Cr₂FeSi₂P₁₀ in P2₁/c, no. 14 | DFT-PBE | volume: 15.6 Å³ per atom